Simulation summary

* HfTa3C3 (R3m), W substituting for Ta (site 3 of 3), 1 in 12: DFT-r2SCAN substitution energy 0.68 eV